Q: What does rev-vdW-DF2 give for the reaction Co(tmeda)Cl* → CoCl* + tmeda* on Co/Si-terminated CoSi2(110) (tmeda: tetramethylethylenediamine) (remark: this method missed its lab check; DFT didn't follow the whole path)?
A: The barrier height from the adsorbed reactant to the transition state is 0.85 eV.

Q: What does B3LYP-D4/C-PCM give for Si-Ge bond breaking by OH⁻(aq) in SiGe modeled as a Si(GeH3)(OH)2-GeH3 cluster (microsolvated by 2 extra waters, 1 mol/L etchant, associative route) (remark: this method missed its lab check; ωB97M-V's barriers for Ge and SiGe are far above those from measured etch rates)?
A: The Gibbs free energy increase at 25 °C between the two points that define the ωB97M-V barrier is 62.9 kJ mol⁻¹.

Task: estimate the transition-state theory on r2SCAN on r2SCAN+rVV10 geometries result for one He atom in a-GeSe2 (remark: not checked against measurements; a learned potential made the glass; uncertain by an order of magnitude or more; a real film may be far more permeable).
Answer: log10 of the permeability coefficient in mol/(m·s·Pa) at infinite dilution and 25 °C, median over 5 simulation cells -18.9, log10 of the permeability coefficient in mol/(m·s·Pa) at infinite dilution and 200 °C, median over 5 simulation cells -16.8 and log10 of the permeability coefficient in mol/(m·s·Pa) at infinite dilution and 400 °C, median over 5 simulation cells -15.7

Task: estimate the HSE06-D3(BJ)//r2SCAN+rVV10 result for the reaction Si2Cl6 → SiCl3* + SiCl3* (dissociative adsorption; SiCl3 = trichlorosilyl) on bare amorphous InGaZnO4 (1.16 nm² cell) (remark: not checked against measurements; one patch of a glass that a learned potential made).
Answer: adsorption energy E_ads of the reactant (negative = exothermic) -2.10 eV, energy change on forming the product from the separated reactants -2.95 eV and reaction energy from separated reactants to product at the most stable site found -3.54 eV

Task: estimate the r2SCAN+rVV10//rev-vdW-DF2 result for the dmbd (2,3-dimethylbutadiene) H-loss step Ru(dmbd)(CO)3* → Ru(CH3C(CH)C(CH2)CH3)(CO)3* + H* on Ru(0001) precovered with 3.8 NH per nm² (1.59 nm² cell, dmbd: 2,3-dimethylbutadiene) (remark: the same calculation in rev-vdW-DF2 missed its lab check on clean surfaces' barriers; a ligand is bound by another atom than usual; DFT didn't follow the whole path).
Answer: barrier height from the adsorbed reactant to the transition state 0.59 eV

Task: estimate the r²SCAN result for a Zn atom (neighbours O at 1.94, 2.01 and 2.03 Å; H at 1.55 Å; nearest metal In at 2.91 Å; 1.55 Å from the defect) at interstitial H (charge -1; as H on metal; nearest metals Zn at 1.5 Å, Zn at 1.8 Å, Zn at 1.9 Å, Zn at 2.9 Å and Zn at 3.4 Å) in amorphous In-Ga-Zn oxide (In:Ga:Zn = 2:1:3) (remark: not checked against measurements; a learned potential made the glass; usually not the lowest form at this charge; includes a lasting rearrangement of the glass; without the cell's charged background, about 0.2 eV higher per unit of positive charge; with the core hole its sign may differ).
Answer: Zn 1s binding energy shift without final-state effects, relative to the Zn average in the defect-free film 0.50 eV and defect-induced initial-state shift in the Zn 1s binding energy of the same atom 0.73 eV

Q: What does HSE06 ΔSCF on r2SCAN+rVV10 geometries give for an O atom (in O4Ru; bonded to Ru, and to 2 Ga of the surface) of reacted RuO4 (split into O3Ru (on Ga and N) and O (on Ga)) on bare GaN(10-10) (coverage 1.01 per nm²) (remark: its lab check passed, but had no case like this; other products may be lower; less sure, as electrons probably drifted into a level that the hole pulls down)?
A: The BE(O 1s) relative to E_vac of the surface prior to adsorption (single-line experimental calibration) is 534.58 eV.

Task: estimate the RPBE on r2SCAN geometries result for an Ga atom occupying an W site in amorphous W39Si23N38 (site average) (remark: not checked against measurements; a learned potential made the glass; some hops don't start from their lowest state; sites were chosen for an easy hop of the host's atom).
Answer: Eb(solute–V_W), neighbouring pair, positive for attraction 0.26 eV

Q: What does HSE06 give for Ag in an interstitial position in cubic Zn4SeS3 [P-43m] (chemically ordered alloy, elemental reservoirs (Δμi = 0 for all species)) (remark: a lower state may be missing; not checked against measurements)?
A: The energy of defect formation with the Fermi level at the gap centre is 2.02 eV, the energetically most favorable charge state, Fermi level halfway between VBM and CBM is 1 e, the defect formation energy of the +1 charge state for EF at the valence band edge is 0.50 eV and the defect formation energy of the -1 charge state for EF at the valence band edge is 6.49 eV.

Task: estimate the rev-vdW-DF2 result for the reaction Ti(CH3)Cl3* → TiCl3* + CH3* on Si-terminated C54-TiSi2(111) precovered with 3.7 N(CH3)2 per nm² (1.36 nm² cell) (remark: this method missed its lab check on clean surfaces' barriers; the barrier may be far too high, as the path may not begin at the reactant's lowest pose; any barrier to entering the layer is left out).
Answer: apparent activation energy relative to the gas-phase reactant 0.24 eV

Q: What does r2SCAN with HSE06 band edges give for interstitial Co in ZrSiO4 [I41/amd] (in the growth that favours it most, with chemical potentials relative to the elements of 0 eV for Co) (remark: a lower state may be missing; not checked against measurements)?
A: The defect formation energy of the +2 charge state for EF at the valence band edge is -3.44 eV, the defect formation energy of the +1 charge state for EF at the valence band edge is -0.65 eV, the defect formation energy of the 0 charge state for EF at the valence band edge is 4.55 eV, the defect formation energy of the -1 charge state for EF at the valence band edge is 10.01 eV, the defect formation energy of the -2 charge state for EF at the valence band edge is 16.16 eV and the defect formation energy of the -3 charge state for EF at the valence band edge is 22.27 eV.

Q: What does r2SCAN on HSE06 geometries give for a substitutional Te impurity paired with a substitutional Au impurity in Si-I (charge 0, spin 1/2, about Cs symmetry, nucleus: Si with 4 Si at 2.36 to 2.37 Å, 3.81 Å from the atom with the most spin, mean of 2 alike) (remark: the isotropic part lacks core polarization)?
A: The ²⁹Si isotropic hyperfine coupling constant is -22.9 MHz and the anisotropic HF interaction constant b for ²⁹Si (defined by A∥ = a + 2b) is -3.64 MHz.